Calculations on a (0 0 1) slab of Eu2Rh5B4 (Fmmm) (terminated by a half-occupied layer of Rh over Eu) with r2SCAN yield an outward displacement of the outermost Rh atoms relative to the slab centre of -0.16 Å.